With r2SCAN on r2SCAN+rVV10 geometries, we obtain for a surface W atom (bonded to O, H and 10 W; 1.2 Å below the adsorbate-free surface's top heavy atom) beside the adsorbed product of the step MeOH → OMe* + H* (MeOH dissociates at a bond to H) on (110) surface of tungsten with a 2×1 superstructure of oxygen in threefold hollows at half-monolayer coverage (adsorbed at a surface density of 0.88 × 10¹⁴ per cm²) (remark: the product may have lower forms) a Bader charge of W (ground state) of 0.48 e and a Bader charge of W (with the core hole, counting its charge) of -0.08 e.